intermetallic Ni₂Cu₃Al₃ (P6̄2m), (101̄0) surface plane, t_film = 11.2 Å
functional: HSEsol
density of states within about 0.2 eV of the Fermi energy: 0.320 states/eV per atom

intermetallic MgZr₂Pt (P4mm), (110) surface plane, t_film = 11.7 Å
functional: GGA-PBEsol
density of states within about 0.2 eV of the Fermi energy: 0.733 states/eV per atom

intermetallic WCo₃ (I4/mmm), (100) surface plane, t_film = 5.3 Å
functional: r2SCAN meta-GGA
remark: doubtful
density of states within about 0.2 eV of the Fermi energy: 0.811 states/eV per atom
spin polarisation in the vicinity of the Fermi level: -25.61 %
highest spin magnetic moment among all atomic sites: 1.878 μB

WCr2, (10-10) film, about 8 Å thick, with V for the outermost Cr
functional: GGA-PBEsol
density of states within about 0.2 eV of the Fermi energy: 1.264 states/eV per atom